Simulation summary

| Crystal | Space group | Case | Theory | V/N [Å³ per atom] |
|---|---|---|---|---|
| tetragonal Gd2SiMoO8 | No. 82 | biaxially strained by +0.75% in the (001) plane | CHGNet 0.3.0 (machine-learned potential) | 12.5 |